Simulation summary

Calculations on Ti in place of one W atom 5.1 Å below the Si-terminated tetragonal WSi2(112) surface with rev-vdW-DF2 yield a height of Ti relative to the top atomic plane of the clean surface of -5.10 Å, a Ti off-centering distance of 0.01 Å, a nearest Ti–Si separation of 2.59 Å, an AIM atomic charge q_Ti of 1.09 e and a maximum atomic displacement d_max in the host of 0.14 Å.